r²SCAN predicts that Yb₂AmTaO₆ (No. 14) has a local magnetic moment on Yb of -0.30 μ_B, a local magnetic moment on Am of 5.73 μ_B and a local magnetic moment on Ta of 0.04 μ_B.

r²SCAN gives Ni₃VTe₂Se₂ (No. 35) a B of 39.8 GPa.

r²SCAN predicts that LaZn (No. 62) has an electronic DOS at the Fermi energy of 0.59 per eV per atom.

r²SCAN predicts that hcp Eu (P63/mmc) has a volume scaling exponent of the magnetic moment of -0.02 and a B of 13.7 GPa. Experiment gives Eu (bcc, Im-3m) a bulk modulus of 8.3 GPa (300 K).

r²SCAN gives Mg3Ag6Al2 (P-1) an Ag 4d projected DOS at the Fermi level (states/eV per Ag atom) of 0.035 and an Al 3p projected DOS at the Fermi level (states/eV per Al atom) of 0.34.

r²SCAN gives Rh₂In₂Ga (No. 127) a wavelength of the reflectance dip of 400 nm and a reflectance at the dip of 36 %.

r²SCAN predicts that TiCoAl (No. 194) has a ⟨V_Bader⟩(Ti) of 10.5 Å³, a ⟨V_Bader⟩(Co) of 17.9 Å³ and a ⟨V_Bader⟩(Al) of 12.8 Å³.

r²SCAN predicts that CaRuO₄ (No. 2) has a mean Ru spin magnetic moment including the spin polarization it induces of 2 μ_B.

r²SCAN predicts that scheelite-type RbRuO₄ has an E_hull of 0.0 meV atom⁻¹, a cohesive energy Ec of 4.29 eV atom⁻¹ and a theoretical density of 3.71 g/cc.

HSE predicts that CsAgBe2F6 (C2/c) has a calculated direct gap Eg^dir of 5.43 eV and a calculated Eg^SOC of 5.32 eV.

r²SCAN gives AlAm3O6 (Cmc21) a size of the spin moment per americium atom with spin-orbit interaction included of 5.19 μ_B and a total spin moment (SOC included) of 17.54 μB per formula unit.

r²SCAN+U predicts that Rb₂NaUCl₆ (No. 14) has a formation energy per atom of -2.25 eV atom⁻¹.

r²SCAN+rVV10 predicts that C₁₆H₂₃N₃O₅ (No. 1) has a formation energy per atom of -0.28 eV atom⁻¹.

r²SCAN+rVV10 gives C₆H₁₅N₃O₉ (No. 4) a hole eff. mass (a direction) of 1.1 m_0 and a m*h,b of 20 m_0.

HSE predicts that C₁₅H₁₅F₃N₂O₂S (No. 2) has a calculated energy gap of 3.76 eV.

HSE gives Ni₆OF₁₁ (No. 38) a maximum absolute site-projected moment within Ni spheres of 1.82 μ_B and a maximum absolute site-projected moment within O spheres of 0.82 μ_B.